Crystal; Method; C-C bond length of the adsorbed species [Å]
C6H6 adsorbed on Al-terminated γ-TiAl(110); rev-vdW-DF2; 1.40